According to HSE06, a near-interfacial (V_O + N) defect in the a-Al2O3/bixbyite In2O3(001) heterostructure (located in bixbyite-type In2O3 at a distance of 7.3 Å from interface 1) (remark: one site in one model; shallow levels aren't counted; the defect moves or rebonds away from this site; a more oxidized form may be more stable) has a most stable charge state for EF at the bixbyite In2O3 VBM of 5 e.